DFT results

Crystal; Symmetry; Theory; Bulk modulus [GPa]
orthorhombic C3 Hf3 N2 Nb1 Zr1; Imm2, no. 44; PET-MAD-S 1.6 (machine-learned potential); 227